Simulation summary

Fe3Ni4Pt (C2/m), under biaxial strain of -4.5% in the (010) plane / PET-OMat-S (machine-learned potential) / energy relative to the unstrained cell 31.98 meV/atom / mean in-plane stress, positive in tension -9.446 GPa